First-principles data

## tetragonal NiBi4 in P4/nbm, No. 125, (100)-oriented surface, 9.7 Å film
HSE06 results
vacuum work function: 3.72 eV

## rhombohedral Ti2InN in R-3m, No. 166, (11-20)-oriented surface, 9.2 Å film
PBEsol results
vacuum work function: 3.68 eV

## hexagonal V2ZnN in P63/mmc, No. 194, (10-10)-oriented surface, 5.0 Å film
AM05 results
vacuum work function: 3.22 eV

## tetragonal Y3PdCu2 in P4/mmm, No. 123, (110)-oriented surface, 9.7 Å film
r2SCAN+rVV10 results
vacuum work function: 3.30 eV

## rhombohedral tin ditelluride in R-3m, No. 166, free-standing 2D crystal, 1 layer
SCAN+rVV10 results
vacuum work function: 4.97 eV

## Cs2RbNbOF5 in I4mm, (100) surface, 13.3 Å film
AM05 results
vacuum work function: 0.73 eV

## tetragonal La5Ag4Al in P4/mmm, No. 123, (101)-oriented surface, 11.0 Å film
LDA results
vacuum work function: 3.40 eV

## rhombohedral BaNi2Si in R-3m, No. 166, (11-20)-oriented surface, 12.0 Å film
HSE06 results
vacuum work function: 2.62 eV

## RuWO5 in Pmma, (100) surface, 3.8 Å film
r2SCAN results
vacuum work function: 4.72 eV

## tetragonal GaGe2Bi in I-42d, No. 122, (110)-oriented surface, 10.6 Å film
r2SCAN+SOC results
vacuum work function: 4.32 eV

## tetragonal YPt5Al2 in I4/mmm, No. 139, (100)-oriented surface, 8.1 Å film
r2SCAN results
vacuum work function: 4.44 eV

## hexagonal TiRhAs in P-62m, No. 189, (10-10)-oriented surface, 11.1 Å film
r2SCAN results
vacuum work function: 3.90 eV

## nickel disilicide, slab cut parallel to the (311) plane, about 15 Å thick, with Sn for the outermost Si
PBEsol results
vacuum work function: 4.38 eV

## rhombohedral Sc2AsSe in R-3m, No. 166, (11-20)-oriented surface, 3.8 Å film
r2SCAN results
vacuum work function: 3.34 eV

## orthorhombic Ta6W5Mo in Immm, No. 71, (010)-oriented surface, 20.4 Å film
HISS results
vacuum work function: 5.09 eV

## Sc5ZrAu4 in P4/mmm, (110) surface, 9.3 Å film
r2SCAN+D3(BJ) results
vacuum work function: 3.58 eV